PBEsol run on TiNbCN(010) surface [#12], 6.1 Å film finished: E_vac − EF = 3.79 eV
RPBE run on tantalum phosphide [#187] (remark: doubtful: it includes the strain energy of another functional's geometry) finished: E_f = -0.89 eV/atom
PBEsol run on ScInGa2O6(10-10) surface [#164], 5.7 Å film finished: conduction band minimum below the vacuum level = 4.61 eV
LDA run on nickel monosilicide, (001)-oriented film, about 9 Å thick finished: near-Fermi-level density of states (DOS, window half-width ≈ 0.2 eV) = 0.313 states/eV per atom
PBE run on PdNi(11-20) surface [#166], 8.1 Å film finished: total magnetic moment per atom = 0.56 μB per atom
PBE+D3(BJ) run on TaSTe [#160] finished: volume per atom = 21.9 Å³/atom
MACE-MPA-0 (machine-learned potential) run on Zn5S2Se2Te [#160] finished: minimum optical phonon frequency ω_min at the Γ point (imaginary modes negative) = 32.41 cm⁻¹
PBE run on B2 CoFe [Pm-3m], (110) surface, 10.0 Å film finished: E_vac − EF = 4.80 eV
PBE run on In2AlP2As(100) surface [#44], 6.2 Å film finished: E_surf = 0.66 J/m2
PBEsol run on Zr2PbSiO8 [#119] finished: ρ = 6.074 g/cm^3, mean nearest-neighbour distance = 1.883 Å, a = 6.774 Å, cell length c = 6.502 Å, Si–neighbour distance averaged over the 4 closest atoms = 1.659 Å, Pb–neighbour distance averaged over the 4 closest atoms = 2.010 Å
PBE run on SnGe13Si2 [#156], In_Ge (site 8 of 13), 1 in 39 (remark: doubtful) finished: net spin magnetization integrated over the cell = 0.135 Bohr magnetons, largest single-site spin moment (m_max) = 0.008 Bohr magnetons
PBE+D3(BJ) run on gallium selenide [#187], two-dimensional crystal, 2 layers finished: cleavage energy = 0.31 J/m2
HSE06@PBE run on InGaS2 [R3m], sheet, 1 layer (remark: doubtful) finished: conduction band minimum below the vacuum level = 4.20 eV
PBEsol run on BaNiS2(100) surface [#129], 6.5 Å film finished: mean nearest-neighbour distance = 2.427 Å, geometric slab thickness excluding atomic radii = 4.433 Å, smallest interatomic separation = 2.175 Å
PBEsol run on YLu3Hf8Zr4 [#187] finished: near-Fermi-level density of states (DOS, window half-width ≈ 0.4 eV) = 0.946 states/eV per atom, mixing enthalpy with respect to P-6m2 LuHf2Zr and P-6m2 YHf2Zr = 1.440 meV/atom
PBE run on cadmium hafnate [#8], H_i[0], 30-atom cell finished: maximum atomic displacement in the host lattice = 0.719 Å
LDA run on Hg2AsI [#160] finished: E_f = -0.16 eV/atom
PBEsol run on orthorhombic zinc germanium nitride(100) surface, 10.9 Å film finished: E_surf = 1.79 J/m2
HSE06@PBE run on matlockite-type BaFCl [P4/nmm], (100) surface, 8.9 Å film finished: calculated energy gap = 6.38 eV
rSCAN run on HCaOCl [P63mc] finished: calculated largest gap near EF = 5.943 eV, calculated energy separation between the highest filled and lowest empty states = 5.943 eV
r2SCAN run on SnGeO4(010) surface [#31], 9.3 Å film finished: ionization energy = 8.56 eV
PBE run on WO3 [P4/nmm], F substituting for O (next to 1 W), under -0.8% of biaxial strain in the (001) plane, 1 in 24 (remark: doubtful: it includes the strain energy of another functional's geometry) finished: energy of substitution = -0.81 eV
PBE run on LaYAl2O6 [R32] finished: calculated largest gap near EF = 4.547 eV, calculated energy separation between the highest filled and lowest empty states = 4.547 eV
PBE run on TiMo2CrB4 [#38], V_Mo[0], 24-atom cell finished: near-Fermi-level density of states (DOS, window half-width ≈ 0.4 eV) = 0.468 states/eV per atom
r2SCAN+D4 run on BiSbSe2Te [#160] finished: calculated largest gap near EF = 0.586 eV, calculated energy separation between the highest filled and lowest empty states = 0.586 eV [expt.: BiSbSe2Te (phase not stated): band gap 0.3 eV (single crystal, approximate, bulk gap of topological insulator)]
r2SCAN run on CsCl-type IrGa [Pm-3m], (110) surface, 4.3 Å film (remark: doubtful: it includes the strain energy of another functional's geometry) finished: E_surf = 1.77 J/m2
PET-MAD-S 1.6+D3(BJ) (machine-learned potential) run on Ti2N2ClBr [#25] finished: bulk elastic modulus = 46 GPa
PBEsol run on Ge4SnSiN8 [R3m] finished: a = 5.852 Å, cell length c = 14.45 Å
MS2 run on Li7VAs4 [#15], Te_As (site 2 of 2), 1 in 8 finished: net spin magnetization integrated over the cell = 1 Bohr magnetons, largest single-site spin moment (m_max) = 1.138 Bohr magnetons
SevenNet-l3i5+D3(BJ) (machine-learned potential) run on rubidium hexafluoroantimonate(11-20) surface [#148], 11.6 Å film finished: E_surf = 0.19 J/m2
LDA run on Sc3InAlN5(110) surface [#107], 4.4 Å film (remark: doubtful: it includes the strain energy of another functional's geometry) finished: E_surf = 1.29 J/m2
PBE run on TiTaSi4(010) surface [#11], 5.4 Å film finished: mean nearest-neighbour distance = 2.493 Å, geometric slab thickness excluding atomic radii = 3.864 Å, smallest interatomic separation = 2.375 Å